Calculated properties

near-interface oxygen vacancy in a-La2O3/a-SiO2, layer: amorphous SiO2, distance from interface 2: 4.6 Å, bonded atoms: 2 Si
functional: r²SCAN
remark: one site in one model; one charge is only metastable; the defect moves or rebonds away from this site; includes a wider rearrangement of the stack; not converged with the cell's size; an unsure charge correction; the same calculation in HSE06 missed its lab check
+2/+1 trap level above the valence band edge of amorphous La2O3: 6.14 eV